We ran r2SCAN on a Co atom occupying a Mn lattice site (Co(Mn)) in manganese iron nitride MnFe₃N₄ [I-42m, tetragonal] (1 in 4) and found that its lattice constant a is 4.205 Å, its lattice constant c is 8.396 Å, its mean distance from the doped site to its 4 nearest neighbours is 1.852 Å and its change in volume per atom is -0.102 %. We ran rVV10 on a two-dimensional (2D) nanosheet of hafnium telluride Hf₃Te₂ [I4/mmm, tetragonal] (3 layers) and found that its density of states within about 0.2 eV of the Fermi level is 0.544 states/eV per atom. We ran r2SCAN on the intermetallic Ca₄AlSn₃(101) surface [I4/mcm, tetragonal] (8.0 Å film) and found that its work function is 3.28 eV. When Bi3Te4 [R-3m] is calculated with HSE06+D3(BJ) (remark: doubtful), the density of states within about 0.2 eV of the Fermi level is 0.416 states/eV per atom.